At the r²SCAN on r²SCAN+rVV10 geometries level, intact adsorbed SiH2(NHtBu)2 on Si₃N₄(0001) (β phase, NH₂: 6.0 nm⁻², NH: 6.0 nm⁻²) (surface coverage 0.67 nm⁻²) shows a shift of the vacuum level by the adsorbate (relative to the adsorbate-free surface) of 0.27 eV. At the r²SCAN on r²SCAN+rVV10 geometries level, the adsorbed product of the step O-H* + WCl5 → O-WCl4* + HCl on hydroxylated monoclinic HfO₂(1̄11) surface (2.3 terminal OH/nm², 2.3 bridging OH/nm²) (surface coverage 0.76 nm⁻²) (remark: the product may have lower forms) shows a shift of the vacuum level by the adsorbate (relative to the adsorbate-free surface) of 0.78 eV.